DFT results

crystal & space group & functional & remark & energy of mixing from HfO2 and SnO2 in the P42/nmc structure [meV/atom] \\
\hline
HfSnO4 & I41/a & optB86b-vdW & doubtful: the cell and its end members may not have kept one structure & -18.03 \\